First-principles data

With GGA-PBEsol, we obtain for RbNaMgCl$_{4}$ in I4mm, No. 107 an effective mass of electrons of 0.40 m_0.
With r²SCAN, we obtain for SrPbTeO$_{6}$ in P312, No. 149 an effective mass of electrons of 0.44 m_0.
Calculations on Al3GaSiO8 in Cm with r²SCAN yield an effective mass of electrons of 0.39 m_0.
With r2SCAN+D3(BJ)-ATM, we obtain for MgBe3H4F4 in C2 an effective mass of electrons of 0.84 m_0.
With MS-PBEl, we obtain for Li$_{7}$AgO$_{4}$ in P$\bar{4}$3m, No. 215 an effective mass of electrons of 0.54 m_0.
Calculations on LiBaAlSb$_{2}$ in I$\bar{4}$m2, No. 119 with SOGGA11 yield an effective mass of electrons of 0.31 m_0.
With r²SCAN, we obtain for Sr$_{2}$LuFeO$_{6}$ in Fm$\bar{3}$m, No. 225 (remark: not the ground state) an effective mass of electrons of 0.87 m_0.
Calculations on Cd2Mg3ZnS6 in P1 with GGA-PBEsol yield an effective mass of electrons of 0.20 m_0.